formula, system, theory, number of excess majority-spin electrons at a distance of 1.3 Å, number of excess majority-spin electrons at a distance of 1.4 Å, number of excess majority-spin electrons at a distance of 1.5 Å, number of excess majority-spin electrons at a distance of 1.6 Å, number of excess majority-spin electrons at a distance of 1.8 Å, number of excess majority-spin electrons at a distance of 2 Å
two-atom system of uncharged Sr and Nb in free space, "lowest electronic state found, spin-unrestricted", scalar-relativistic r²SCAN, 3, 3, 3, 3, 3, 5